Simulation summary

orthorhombic CaNi2In intermetallic [Pmma]
functional: r2SCAN
N(EF): 0.68 per eV per atom

tetragonal La2Pd3ZnGa4 intermetallic [P-4m2]
functional: r2SCAN
N(EF): 0.69 per eV per atom

orthorhombic cesium gold hydride (Cs6AuH4) [Cmcm]
functional: r2SCAN+rVV10
N(EF): 0.39 per eV per atom

rhombohedral BaRhPd2Ga4 intermetallic [R-3m]
functional: r2SCAN
N(EF): 0.44 per eV per atom

rhombohedral platinum tin silicide (PtSnSi) [R-3m]
functional: r2SCAN
N(EF): 0.35 per eV per atom

trigonal tantalum chromium aluminum carbide (Ta3CrAl2C2) [P3m1]
functional: r2SCAN
N(EF): 0.33 per eV per atom

monoclinic ordered Hf0.25Ti0.75Si [Pm]
functional: r2SCAN
N(EF): 0.24 per eV per atom

ZnGe2As3 [Cc]
functional: r2SCAN
N(EF): 0.33 per eV per atom

Sr2PdPtN2 [Pmmm]
functional: r2SCAN
N(EF): 0.37 per eV per atom

tetragonal LaCu2ZnGa intermetallic [I-4m2]
functional: r2SCAN
N(EF): 0.76 per eV per atom

monoclinic scandium chromium carbide (Sc2Cr2C3) [C2/m]
functional: r2SCAN
N(EF): 0.29 per eV per atom

tetragonal Ag4ZnGa4 intermetallic [I4/mmm]
functional: r2SCAN
N(EF): 0.27 per eV per atom

trigonal actinium protactinium nickel silicide (AcPaNi2Si2) [P-3m1]
functional: r2SCAN
N(EF): 0.31 per eV per atom

monoclinic La6YIn2 intermetallic [C2/m]
functional: r2SCAN
N(EF): 0.90 per eV per atom

tetragonal ordered Ba0.5Sr0.5RhN [P-4m2]
functional: r2SCAN
N(EF): 0.36 per eV per atom

Y3RhCu2 [P-3m1]
functional: r2SCAN
N(EF): 0.68 per eV per atom